{"compound": "La2Cu2Au3", "space_group": "C2/m", "system": "pressurized to 2 GPa", "method": "r2SCAN", "lattice constant a [Å]": 10.11, "lattice constant b [Å]": 4.156, "lattice constant c [Å]": 7.292, "density [g/cm³]": 11.55, "mean distance to the nearest neighbour [Å]": 2.775, "shortest distance from Cu to its first shell of neighbours [Å]": 2.705}
{"compound": "In2Ga5P6Sb", "space_group": "R3m", "system": "+0.75% (0001) biaxial strain", "method": "HSE06", "lattice constant a [Å]": 4.045, "lattice constant c [Å]": 68.87, "density [g/cm³]": 4.521, "mean distance to the nearest neighbour [Å]": 2.404, "shortest distance from Sb to its first shell of neighbours [Å]": 2.555, "longest distance from Sb to its first shell of neighbours [Å]": 2.805}
{"compound": "V4Co", "space_group": "Fmmm", "system": "pressurized to 12 GPa", "method": "r2SCAN", "lattice constant a [Å]": 2.984, "lattice constant b [Å]": 4.020, "lattice constant c [Å]": 19.83, "density [g/cm³]": 7.336, "mean distance to the nearest neighbour [Å]": 2.425, "mean distance from the Co site to its 8 nearest neighbours [Å]": 2.438}
{"compound": "CrFe5Al2", "space_group": "I4/mmm", "method": "PBEsol", "lattice constant a [Å]": 3.938, "lattice constant c [Å]": 11.32, "density [g/cm³]": 7.284, "mean distance to the nearest neighbour [Å]": 2.404}
{"compound": "BaFCl", "space_group": "P4/nmm", "measured": "a = 4.38, c = 7.23 Å (E01 type, X-ray diffraction), density 4.51 g/cm³ (tetragonal, 291 K)", "method": "PBEsol", "lattice constant a [Å]": 4.341, "lattice constant c [Å]": 7.158, "density [g/cm³]": 4.722, "mean distance to the nearest neighbour [Å]": 2.803}
{"compound": "LaGaO3 (lanthanum gallate)", "space_group": "Pm-3m", "measured": "LaGaO3 (perovskite, Pnma): density 7.208 g/cm³ (from unit-cell volume)", "method": "HSE06", "lattice constant a [Å]": 3.873, "density [g/cm³]": 7.333, "mean distance to the nearest neighbour [Å]": 2.097}
{"compound": "ZrCo2Ge3", "space_group": "I4/mmm", "method": "r2SCAN", "lattice constant a [Å]": 3.915, "lattice constant c [Å]": 23.71, "density [g/cm³]": 7.802, "mean distance to the nearest neighbour [Å]": 2.377, "shortest distance from Co to its first shell of neighbours [Å]": 2.246, "longest distance from Co to its first shell of neighbours [Å]": 2.354}
{"compound": "ordered Ga0.5Al0.5Sb", "space_group": "Pmm2", "method": "r2SCAN", "lattice constant a [Å]": 4.360, "lattice constant b [Å]": 4.360, "lattice constant c [Å]": 18.45, "density [g/cm³]": 4.832, "mean distance to the nearest neighbour [Å]": 2.666}
{"compound": "Eu3SnZnTe5", "space_group": "R3m", "system": "pressurized to 2 GPa", "method": "PBEsol", "lattice constant a [Å]": 4.331, "lattice constant c [Å]": 53.90, "density [g/cm³]": 7.273, "mean distance to the nearest neighbour [Å]": 3.052, "shortest distance from Eu to its first shell of neighbours [Å]": 3.119, "longest distance from Eu to its first shell of neighbours [Å]": 3.162}
{"compound": "Al2PAs", "space_group": "R3m", "system": "-0.8% biaxial strain in the (10-10) plane", "method": "HSE06", "lattice constant a [Å]": 6.792, "lattice constant b [Å]": 3.947, "lattice constant c [Å]": 6.769, "density [g/cm³]": 3.102, "mean distance to the nearest neighbour [Å]": 2.381, "shortest distance from Al to its first shell of neighbours [Å]": 2.358}
{"compound": "GeSi2C2Sn", "space_group": "I-4m2", "method": "r2SCAN", "lattice constant a [Å]": 3.494, "lattice constant c [Å]": 15.18, "density [g/cm³]": 4.868, "mean distance to the nearest neighbour [Å]": 2.084}
{"compound": "Nb4W2Mo3", "space_group": "P-3m1", "system": "+0.5% (0001) biaxial strain", "method": "r2SCAN", "lattice constant a [Å]": 4.566, "lattice constant c [Å]": 8.341, "density [g/cm³]": 11.33, "mean distance to the nearest neighbour [Å]": 2.734, "shortest distance from W to its first shell of neighbours [Å]": 2.689, "longest distance from W to its first shell of neighbours [Å]": 2.819}